- intermetallic YCuPb in No. 186: r2SCAN meta-GGA net magnetic moment μ 0.00 μB/atom
- TaVO4 in I41md: r²SCAN+U net magnetic moment μ 0.33 μB/atom
- Ag2B2Te3S in No. 5: HSE06 hybrid DFT net magnetic moment μ 0.00 μB/atom
- CuBa2SeO6 in No. 139: HSE06 hybrid DFT net magnetic moment μ 0.00 μB/atom
- B20 cobalt monogermanide in No. 198: r2SCAN meta-GGA (remark: the magnetic order is undecided) net magnetic moment μ 0.00 μB/atom
- hexagonal ZrP in P63/mmc: r2SCAN meta-GGA net magnetic moment μ 0.00 μB/atom
- BiO2 in C2/c: r²SCAN+rVV10 net magnetic moment μ 0.00 μB/atom
- Ca2Al7 in R-3m: r2SCAN meta-GGA net magnetic moment μ 0.00 μB/atom
- γ′-tetrairon nitride: r2SCAN meta-GGA net magnetic moment μ 2.18 μB/atom; vs experiment: saturation moment per atom 1.74 μB (γ' perovskite-type, powder, 80 K, saturation magnetization)
- intermetallic Y2MnRu3 in No. 194: r2SCAN meta-GGA net magnetic moment μ 0.40 μB/atom
- Sc3ZnC (scandium zinc carbide) in No. 74: r2SCAN meta-GGA net magnetic moment μ 0.00 μB/atom
- Mn2CoAl2B2 (manganese cobalt aluminum boride) in No. 65: r2SCAN meta-GGA net magnetic moment μ 0.00 μB/atom
- Na2VO3 in Pnma: r²SCAN+U (remark: the magnetic order is undecided) net magnetic moment μ 0.17 μB/atom
- Sc4P3Te in No. 194: r2SCAN meta-GGA net magnetic moment μ 0.00 μB/atom
- LaMnB (lanthanum manganese boride) in No. 129: r2SCAN meta-GGA (remark: the magnetic order is undecided) net magnetic moment μ 0.00 μB/atom
- Ti4AlSe4S4 in No. 216: r2SCAN meta-GGA net magnetic moment μ 0.00 μB/atom
- wurtz-stannite CdLi2SiS4: HSE06 hybrid DFT net magnetic moment μ 0.00 μB/atom
- Fe3(SO4)4·2H2O in No. 14: r²SCAN+U net magnetic moment μ 0.00 μB/atom
- MgCd3Te4 (magnesium cadmium telluride) in No. 38: HSE06 hybrid DFT net magnetic moment μ 0.00 μB/atom
- Cd2ZnTe3 (cadmium zinc telluride) in No. 9: r²SCAN+rVV10 net magnetic moment μ 0.00 μB/atom
- Rb2LiNbS4 (rubidium lithium niobium sulfide) in No. 70: r²SCAN+rVV10 net magnetic moment μ 0.00 μB/atom
- Ca2Fe7O11 (calcium iron oxide) in No. 12: r2SCAN meta-GGA net magnetic moment μ 0.00 μB/atom
- SrCaC2O6 in No. 26: r²SCAN+rVV10 net magnetic moment μ 0.00 μB/atom
- Mg3Te2Se in Cc: r²SCAN+rVV10 net magnetic moment μ 0.00 μB/atom